First-principles data

[DFT (PBEsol)] ZrPtCoZn (I-4m2): lowest optical phonon at the zone centre (negative if imaginary) = 139.2 cm⁻¹